Calculated properties

Compound & Case & Method & Remark & Result \\
\hline
hydroxylated (-111) surface of monoclinic HfO2 with 2.3 terminal and 2.3 bridging OH groups per nm² & O atom (in C9H24HfN3O3; bonded to 2 O, and to Hf of the surface) of the adsorbed product of the step O-Hf(NEtMe)3* + O3 → O-Hf(NEtMe)2(NMeCHMe-OOOH)* (earlier: Hf(NEtMe)4 binds at O-H and loses NEtMe as HNEtMe), adsorption density 0.76 nm⁻² & r2SCAN ΔSCF on r2SCAN+rVV10 geometries & its lab check passed, but had no case like this; the product may have lower forms & initial-state part of the O 1s shift (relative to the substrate's own line) 5.00 eV \\
α-Al2O3 (0001) (hydroxylated, bridging OH: 15.3 nm⁻²) & O atom (in a molecule with no bond to the surface; bonded to C; accepting 2 H bonds from O) of intact adsorbed acetylacetone (enol), adsorption density 0.73 nm⁻² & r2SCAN ΔSCF on r2SCAN+rVV10 geometries & - & initial-state part of the O 1s shift (relative to the substrate's own line) 2.06 eV \\
dried amorphous SiO2, with strained, exposed Si and 1.4 free OH per nm² & O atom (bonded to Mo) of intact adsorbed MoOCl4, coverage 0.69 per nm² & r2SCAN ΔSCF on r2SCAN+rVV10 geometries & not checked against measurements; one small patch, and a learned potential made the glass; the surface is metastable, as it has a lower form; at best metastable, as a reacted form is lower & initial-state part of the O 1s shift (relative to O bonded to Mo in gaseous MoOCl4) 0.39 eV \\